Computed values

formula & case & method & remark & d(Si–O) of the new bond in the product [angstrom] \\
\hline
amorphous SiO$_2$ surface with an OH density of 4.1 nm⁻² & reaction OH* + nPrCOOH → C4H7O2* + H2O (nPrCOOH = butanoic acid), 1.45 nm² cell & r2SCAN+rVV10 & one patch of a glass that a learned potential made; the slab has a lower form & 1.65 \\